Computed values

r²SCAN predicts that Fe2Ni2PdPt (P4/mmm) has a density of states within about 0.2 eV of the Fermi level of 0.941 states/eV per atom, a spin polarisation near the Fermi level of -66.05 %, a shear modulus (Hill average) of 70.02 GPa, a Young's modulus (Hill average) of 188.1 GPa, an elastic constant C11 of 319.0 GPa and an elastic constant C12 of 107.3 GPa.